free-standing (100) slab of polar orthorhombic (Pca21) ZrO₂ with 6 cation layers, polar axis ∥ c, double-sided HCl adsorption at 1 per 26 Å² per face | r2SCAN+rVV10 (remark: not checked against measurements; the bare film is only metastable; sensitive to the arrangement of H) | change in ionisation energy from the bare film (from the bulk band edge, mean of both faces): 0.66 eV